Simulation summary

When GaAlWO<sub>6</sub> (P312) is calculated with HSE06, the computed E<sub>g</sub> is 3.62 eV.
We ran G0W0 from r²SCAN, before the exciton on CdCl2 (P-3m1) and found that its computed G0W0 band gap without excitonic effects is 5.97 eV.
When Hf<sub>2</sub>Ti<sub>5</sub>Al<sub>13</sub> (Pmmm) is calculated with r2SCAN, the average volume per atom is 16.3 Å³/atom.
We ran the study of doping limits (r²SCAN, against HSE06's band edges) on LiSbO<sub>3</sub> (R-3) and found that its n-type Fermi-level pinning position below the conduction band edge is -0.02 eV.
When Hf<sub>2</sub>SnC MAX phase is calculated with r2SCAN, the formation energy from the elements is -0.84 eV per atom.
When Ba<sub>3</sub>BiO (Pm-3m) is calculated with r²SCAN+rVV10, the average volume per atom is 31.7 Å³/atom.
We ran rev-vdW-DF2 on tetragonal CaTiO<sub>3</sub> perovskite and found that its formation energy from the elements is -3.35 eV per atom. Experimentally, CaTiO3 (Pnma) has a formation enthalpy of -1660.6 kJ/mol (298 K).
When Hf<sub>8</sub>Ni<sub>9</sub>Sn<sub>8</sub>O (Imm2) (no spin) is calculated with r2SCAN, the formation energy from the elements is -0.65 eV per atom.
We ran band alignment in G0W0 (on r²SCAN's bands) on a (100) slab of TiSnO<sub>4</sub> (Cmmm) and found that its G0W0 ionization potential is 8.40 eV and its E<sub>vac</sub> − E<sub>CBM</sub> (G0W0, most stable face) is 4.70 eV.
We ran PBEsol on ⅓ Cl + ⅓ F + ⅓ N on Ge(111) at −2% strain and found that its grafting reaction energy is 0.630 eV per site.
When NaCdPO<sub>4</sub> (Fdd2) is calculated with r²SCAN+rVV10, the computed E<sub>g</sub> is 3.63 eV.
When ordered Hf<sub>0.5</sub>Zr<sub>0.5</sub>O<sub>2</sub> (P-4m2) is calculated with DD-r²SCANH with spin-orbit coupling, the minimum direct energy gap less the fundamental gap with the dielectric-dependent hybrid DD-r²SCANH is 0.08 eV.
We ran r2SCAN on LaNi2Sb2 (P4/nmm) and found that its ρ is 8.20 g/cc, its energy relative to the most stable decomposition products is -26 meV atom⁻¹, its cohesive energy is 4.41 eV per atom and its DOS at E<sub>F</sub> is 0.43 per eV per atom.
We ran r2SCAN on TaCo2Ni (R-3m) (remark: the magnetic order is undecided) and found that its total magnetic moment per atom is 0.24 μB per atom.
When SmCdSn (Pnma) is calculated with r2SCAN, the formation energy from the elements is -0.61 eV per atom.
When Hf<sub>9</sub>Pb<sub>3</sub>C<sub>7</sub> (P3m1) (no spin) is calculated with r²SCAN+rVV10, the ρ is 12.65 g/cc, the cohesive energy is 7.39 eV per atom and the DOS at E<sub>F</sub> is 0.26 per eV per atom.